Computed values

## amorphous InGaZnO4 (cooled at 270 K/ps), Zn atom (neighbours O at 1.93, 1.93, 1.96 and 2.12 Å; nearest metal In at 2.86 Å), defect-free, quenched sample 6
r2SCAN ΔSCF results
remark: not checked against measurements; a learned potential made the glass
core-electron binding energy shift ΔCEBE of Zn 2p from the Zn mean in the defect-free film: -0.24 eV